Simulation summary

| Formula | Space group | Functional | Energy of formation [eV/atom] |
|---|---|---|---|
| gallium aluminum phosphide GaAl2P3 | Pmn2_1 | GGA-PBEsol | -0.52 |